First-principles data

ordered Zr2In0.5Ga0.5 [C2/m, No. 12]
functional: DFT (PBEsol)
formation enthalpy: -0.34 eV atom⁻¹

LiTiRhGe [F-43m, No. 216]
functional: HSE06 hybrid DFT
formation enthalpy: -0.88 eV atom⁻¹

VMoSi2C4 [P3m1, No. 156]
functional: DFT-LDA
formation enthalpy: 0.08 eV atom⁻¹

ordered YTe0.25Se0.75At [Cm, No. 8]
functional: HSE06+D3(BJ)
formation enthalpy: -1.82 eV atom⁻¹

RbK2F3 [Immm]
functional: PET-MAD-S 1.6 (machine-learned potential)
formation enthalpy: -2.87 eV atom⁻¹

IrGe2 [Pnnm, No. 58]
functional: vdW-DF-cx
remark: doubtful: it includes the strain energy of another functional's geometry
formation enthalpy: -0.25 eV atom⁻¹

ordered GeS0.4Se0.6 [I4/mmm, No. 139]
functional: rev-vdW-DF2
formation enthalpy: -0.33 eV atom⁻¹

Hf2NbGa [P4/mmm]
functional: r2SCAN meta-GGA
formation enthalpy: -0.27 eV atom⁻¹